Calculated properties

According to a mean-field microkinetic model on optB88-vdW//rev-vdW-DF2 (worse than guessing on published processes), thermal ALD of TiSi2 on Si/Ti-terminated C54-TiSi2(131) (axes a < b < c) from TiCl4, then SiH4, then H2 (doses: 10 Pa for 2 s then 100 Pa for 10 s then 100 Pa for 10 s, with 5 s purges) (remark: this model missed its lab check; some by-products' volatility is assumed; saturation is unsure, as dense layers rebuild the surface; self-limited growth) has a net Si loading per cycle at T = 400 °C of 0.62 atoms/nm² and a net Ti loading per cycle at T = 400 °C of 0.31 atoms/nm².